crystal & system & theory & remark & defect level (+5/-2) above E_V of a-In₃GaZn₂O₈ [eV] \\
\hline
near-interface O vacancy with 2 N substituted for 2 O beside it, for amorphous HfO₂ on amorphous In₃GaZn₂O₈ & depth in a-In₃GaZn₂O₈ = 0.5 Å, relative to interface 1 & HSE06 & one site in one model; one charge is only metastable; the glass itself may hold the carrier; involves a charge at which two N have bonded as N2 or its anion; the defect moves or rebonds away from this site; this method missed its lab check & 2.34 \\